Simulation summary

crystal  symmetry  method  result
La₂Pd₈As  Amm2  r²SCAN  shear modulus 37.4 GPa; Young's modulus 102 GPa; Poisson ratio 0.36; density 9.60 g/cm³; hydrostatic bulk modulus 125 GPa; universal anisotropy index 0.34
KNaTeO₄  P2₁/m  r²SCAN  volume 18.3 Å³/atom
Ag₂Ga₈Al  C2/m  r²SCAN  interband ε2 (0.5 eV) 117; interband ε2 (0.75 eV) 97; interband ε2 (1 eV) 69; interband ε2 (1.25 eV) 49; interband ε2 (1.5 eV) 45; interband ε2 (2 eV) 34
MnPt5Sn  P4/mmm  r²SCAN  sizes of spin moments (with spin-orbit coupling, Mn) 4.05 μB; net spin moment (with spin-orbit coupling) 4.23 μB per formula unit
Ba₂Ir₂Sn₂N  C2/m  r²SCAN  colour CIELAB (L*) 71; colour CIELAB (a*) 1; colour CIELAB (b*) 6; colour CIELAB (C*) 7
Cs₃Ir₂O₆  R3̄  r²SCAN shifted to the HSE06 gap  refractive index at long wavelengths 2.87; electronic permittivity 8.23; refractive index at 589 nm 1.81; birefringence at long wavelengths 2.060; birefringence at 589 nm 0.299; onset of direct absorption at 1 per μm 1.23 eV
Li₄FeSbPo₂O₁₂  P1  r²SCAN shifted to the HSE06 gap  calculated onset above band gap 0.19 eV; onset of direct absorption at 10 per μm 1.99 eV; direct absorption at 589 nm 13 per μm; efficiency of an ideal solar cell 0.5 μm thick by direct absorption 22.0 %
Sr₂Zr₃O₈  C2/m  r²SCAN with spin–orbit coupling  valence spin splitting 0.00 meV; valence spin splitting coefficient α 0.00 eV Å; conduction spin splitting 0.00 meV; conduction spin splitting coefficient α 0.00 eV Å